Calculated properties

crystal  space group  system  method  remark  result
Hf2IrPdSnAs  R3m, rhombohedral  (10-11) surface  DFT (r2SCAN)  may be polar  γ_surf 1.79 J/m2
TaTe  P4/nmm, tetragonal  -  r²SCAN+rVV10  -  net magnetization 0.00 μB per atom
ZnMo2O7  P2_1, monoclinic  -  DFT (r2SCAN)  -  G 15 GPa; Young's modulus (Y) 33 GPa
TlCaReO5  Cmcm, orthorhombic  -  DFT (r2SCAN)  -  surface area fraction of the dominant form on the equilibrium crystal shape 76 %; ECS flatness 7.07; Wulff shape elongation 1.05; ΔEf (5 nm particle) -2.061 eV atom⁻¹
V2MoO7  P-1, triclinic  -  r²SCAN+U  the magnetic order is undecided  highest magnetic moment on any atom 0.89 Bohr magnetons; magnetisation μ0M 0.19 T; unsigned degree of spin polarisation at EF 100 %
Ta21Se4S3  Cm, monoclinic  -  DFT (r2SCAN)  -  cell volume per atom 18.8 Å^3/atom
ZnGa5HfN7  Cm, monoclinic  -  DFT (r2SCAN)  -  ρ_calc 6.84 g/cc; E_hull (compound itself excluded from the hull) 74 meV atom⁻¹; cohesive energy Ec 4.70 eV atom⁻¹
Ca4Fe14O25  P321, trigonal  elements: metals  r²SCAN+U  -  minimum swap energy ΔE_swap over pairs of unlike atoms 0.65 eV
CaPt17S36  P2/m, monoclinic  -  HSE06+D3  -  ρ_calc 7.54 g/cc; E_hull (compound itself excluded from the hull) 61 meV atom⁻¹
In2SeS2  Fddd, orthorhombic  -  DFT (r2SCAN)  -  ρ_calc 5.14 g/cc; E_hull (compound itself excluded from the hull) 46 meV atom⁻¹; cohesive energy Ec 3.34 eV atom⁻¹
Ti2Sn2N  P-3m1, trigonal  -  DFT (r2SCAN)  -  net magnetization 0.00 μB per atom
Sr32RhSn15  Im-3m, cubic  -  DFT (r2SCAN)  -  ρ_calc 3.85 g/cc; E_hull (compound itself excluded from the hull) 35 meV atom⁻¹; cohesive energy Ec 3.01 eV atom⁻¹; D(EF) 0.30 per eV per atom
La12Nb3ReO28  Pm  -  hybrid DFT (HSE06)  -  calculated band gap including spin-orbit coupling 1.80 eV; ρ_calc 6.47 g/cc; E_hull (compound itself excluded from the hull) 4 meV atom⁻¹
CaScIr  P4/nmm  -  DFT (r2SCAN)  -  net magnetization 0.00 μB per atom
Mg6As3P  Ia-3, cubic  -  DFT (r2SCAN)  -  net magnetization 0.00 μB per atom
ZnSc2GeS6  P2_1/c, monoclinic  -  DFT (r2SCAN)  -  cell volume per atom 23.0 Å^3/atom